TiHfZrSr3O9 [No. 38], P = 10 GPa by LDA => average volume per atom 12.3 Å³/atom
wurtzite CuI [P63mc], +0.8% uniaxial strain along [0001] by PBE => softest optical mode frequency at q = 0 (negative if unstable) 41.74 cm-1